{"formula": "Hf3Si", "sg": "P42/n", "xc": "DFT-r2SCAN", "E_f [eV/atom]": -0.55}
{"formula": "Pnma GdScO3(100) on P21/c LaTaO4(100)", "xc": "r2SCAN+rVV10 with HSE06 band edges", "remark": "4f levels left out", "VBO (GdScO3 − LaTaO4) [eV]": 0.532, "CBO (GdScO3 − LaTaO4) [eV]": 1.82}